Computed values

With DFT (r2SCAN), we obtain for Ti8CuBi2 (space group C2/m) an enthalpy of formation of -0.11 eV/atom.